DFT results

| crystal | system | theory | remark | result |
|---|---|---|---|---|
| zincblende AlN with 8.33% Cr cation substitution | cell and ions relaxed to zero stress, single Al44Cr4N48 SQS cell | r²SCAN+rVV10 | - | average Bader charge per Al atom 2.49 e; average Bader charge per Cr atom 1.54 e; average Bader charge per N atom -2.41 e |
| Al-doped polar orthorhombic Hf0.5Zr0.5O2 (Pca2₁) with Al on 6.25% of cation sites and charge-compensating vacancies on 1.56% of O sites | epitaxially strained to the (111) plane of the polar phase at -2% biaxial strain, in its own lowest-energy orientation, single Hf15Zr15Al2O63 SQS | r²SCAN+rVV10 | the best-oriented polar phase is strongly distorted | average Bader charge per Al atom 2.59 e; average Bader charge per Hf atom 2.73 e; average Bader charge per Zr atom 2.69 e; average Bader charge per O atom -1.37 e |
| P21/c-phase ZrO2 doped with aluminum (6.25% of cations), with oxygen vacancies on 1.56% of oxygen sites for charge compensation and on another 3.12% without compensation | cell and ions relaxed to zero stress, single Zr30Al2O61 SQS cell | r²SCAN+rVV10 | - | average Bader charge per Al atom 2.59 e; average Bader charge per Zr atom 2.60 e; average Bader charge per O atom -1.36 e |
| layered hexagonal (held flat) AlN with Lu on 33.3% of the cation sites | clamped to the wurtzite phase's (0001) plane at -3% biaxial strain, one quasi-random Al32Lu16N48 cell | r²SCAN+rVV10 | - | average Bader charge per Al atom 2.49 e; average Bader charge per Lu atom 1.91 e; average Bader charge per N atom -2.30 e |
| layered hexagonal AlN with Hf donors on 12.5% of the cation sublattice and compensating metal-site vacancies on 4.17% of it, flat layers imposed | cell and ions relaxed to zero stress, single Al40Hf6N48 SQS cell | r²SCAN+rVV10 | - | average Bader charge per Al atom 2.52 e; average Bader charge per Hf atom 2.36 e; average Bader charge per N atom -2.40 e |
| aluminum–yttrium co-doped tetragonal HfO2 (P42/nmc), on 6.25% and 6.25% of cation sites respectively, with 3.12% of O sites vacant as compensation | cell and ions relaxed to zero stress, single Hf28Al2Y2O62 SQS cell | r²SCAN+rVV10 | the tetragonal cell is distorted, and is tetragonal only on average | average Bader charge per Al atom 2.58 e; average Bader charge per Hf atom 2.73 e; average Bader charge per Y atom 2.26 e; average Bader charge per O atom -1.39 e |
| rock salt AlN with Mg on 8.33% of the cation sites and Ti on 8.33% of the cation sites | stress-free, one quasi-random Al40Mg4Ti4N48 cell | r²SCAN+rVV10 | - | average Bader charge per Al atom 2.54 e; average Bader charge per Ti atom 2.11 e; average Bader charge per Mg atom 1.71 e; average Bader charge per N atom -2.44 e |
| antipolar orthorhombic ZrO2 (Pbca) with 6.25 cat.% Al, 3.12 cat.% Ce and charge-compensating oxygen vacancies (1.56% of O sites) | cell and ions relaxed to zero stress, single Zr29Al2CeO63 SQS cell | r²SCAN+rVV10 | - | average Bader charge per Al atom 2.59 e; average Bader charge per Zr atom 2.68 e; average Bader charge per Ce atom 2.41 e; average Bader charge per O atom -1.36 e |
| aluminum–yttrium co-doped tetragonal ZrO2 (P42/nmc), on 6.25% and 6.25% of cation sites respectively, with 3.12% of O sites vacant as compensation | cell and ions relaxed to zero stress, single Zr28Al2Y2O62 SQS cell | r²SCAN+rVV10 | - | average Bader charge per Al atom 2.58 e; average Bader charge per Zr atom 2.69 e; average Bader charge per Y atom 2.27 e; average Bader charge per O atom -1.37 e |
| B-substituted Al0.75Sc0.25N in the rocksalt structure (B cation-site fraction 12.5%) | cell and ions relaxed to zero stress, single Al30Sc12B6N48 SQS cell | r²SCAN+rVV10 | - | average Bader charge per Al atom 2.52 e; average Bader charge per Sc atom 1.90 e; average Bader charge per B atom 2.25 e; average Bader charge per N atom -2.33 e |
| tetragonal (P42/nmc) Hf0.5Zr0.5O2 doped with Al on 6.25% of the cation sites, with compensating vacancies on 1.56% and uncompensated vacancies on 3.12% of the O sites | cell and ions relaxed to zero stress, single Hf15Zr15Al2O61 SQS cell | r²SCAN+rVV10 | - | average Bader charge per Al atom 2.58 e; average Bader charge per Hf atom 2.73 e; average Bader charge per Zr atom 2.54 e; average Bader charge per O atom -1.38 e |
| In-La co-doped wurtzite AlN with 4.17% In and 4.17% La on the cation sites | cell and ions relaxed to zero stress, single Al44In2La2N48 SQS cell | r²SCAN+rVV10 | - | average Bader charge per Al atom 2.50 e; average Bader charge per In atom 1.53 e; average Bader charge per La atom 1.81 e; average Bader charge per N atom -2.43 e |
| Lu-substituted wurtzite AlN (8.33% cation-site substitution) | (0001) growth plane, -2% biaxial strain, disorder represented by a single quasi-random Al44Lu4N48 supercell | r²SCAN+rVV10 | - | average Bader charge per Al atom 2.50 e; average Bader charge per Lu atom 1.92 e; average Bader charge per N atom -2.45 e |
| Ca-Zr co-doped wurtzite Al0.75Sc0.25N with 2.08% Ca and 2.08% Zr on the cation sites | cell and ions relaxed to zero stress, single Al34Sc12ZrCaN48 SQS cell | r²SCAN+rVV10 | - | average Bader charge per Al atom 2.49 e; average Bader charge per Sc atom 1.88 e; average Bader charge per Ca atom 1.42 e; average Bader charge per Zr atom 2.32 e; average Bader charge per N atom -2.31 e |
| rock salt AlN with Zn on 16.7% of the cation sites and V on 8.33% of the cation sites | stress-free, one quasi-random Al36Zn8V4N48 cell | r²SCAN+rVV10 | - | average Bader charge per Al atom 2.54 e; average Bader charge per V atom 2.02 e; average Bader charge per Zn atom 1.21 e; average Bader charge per N atom -2.27 e |
| zincblende Al0.67Sc0.33N with 25% Ga cation substitution | cell and ions relaxed to zero stress, single Al20Sc16Ga12N48 SQS cell | r²SCAN+rVV10 | - | average Bader charge per Al atom 2.48 e; average Bader charge per Sc atom 1.87 e; average Bader charge per Ga atom 1.61 e; average Bader charge per N atom -2.06 e |